Calculations on Au7 I1 P10 (No. 162) with r2SCAN shifted to the HSE06 gap yield a calculated onset energy in excess of the band gap Eg of 0.22 eV, a photon energy hν at the 10 per micron onset of direct absorption of 1.71 eV, an optical absorption coefficient for vertical transitions at a wavelength of 589 nm of 18 per μm and an ideal solar cell efficiency for a 0.5 μm thick absorber with direct absorption only of 24.9 %.